Calculated properties

Formula & System & Functional & Remark & Electric quadrupole coupling constant C_Q of the O-17 nucleus [MHz] & EFG asymmetry parameter η \\
\hline
amorphous InGaZnO4 & O atom (bonded to 1 In, 1 Ga and 2 Zn; to 2 In, 1 Ga and 1 Zn without the defect; 3.93 Å from the defect) at an O vacancy holding one H (charge +1; as H on metal; the missing O was bonded to 3 In; nearest metals In at 2.0 Å, In at 2.1 Å, In at 2.3 Å, Zn at 3.1 Å and In at 3.1 Å) & r²SCAN & such values missed their lab check; a learned potential made the glass & -3.88 & 0.52 \\